| Formula | Symmetry | Functional | Remark | Result |
|---|---|---|---|---|
| Ti3Cu4Sn2 | P-62m, No. 189 | vdW-DF3-opt1 | - | E_f -0.15 eV atom⁻¹ |
| Ni8AgAu | P2/m, No. 10 | hybrid DFT (HSE06) | doubtful: the cell isn't fully relaxed | atomic volume 12.8 Å³/atom |
| NbTi3C2 | Pm, No. 6 | PET-OMat-S (machine-learned potential) | - | lowest optical phonon frequency at Γ (imaginary shown as negative) 181.2 cm^-1 |
| NaScW2O8 | I-4, No. 82 | DFT (PBEsol) | - | low-frequency dielectric constant 20.1 |
| ZrGeS3Se | Cmc2_1, No. 36 | r²SCAN+rVV10 | - | E_f -1.06 eV atom⁻¹ |
| SrLaAg2Bi2 | P-3m1, No. 164 | DFT (r2SCAN) | without LO-TO splitting | highest phonon wavenumber at q = 0 (without LO–TO splitting) 137 cm^-1 |
| LaNiAl4Ge2 | R-3m, No. 166 | HSE12 | - | atomic volume 19.4 Å³/atom |
| Mo2Zn2C | P63/mmc | DFT (PBEsol) | - | lowest optical phonon frequency at Γ (imaginary shown as negative) -42.93 cm^-1 |